At the r2SCAN level, Ni₉Te₂S₄ (#150) shows a ΔHf of -0.31 eV atom⁻¹.
At the r2SCAN level, the strontium scandium antimonide Sr₃Sc₃Sb₄ (#11) shows a ΔHf of -1.00 eV atom⁻¹.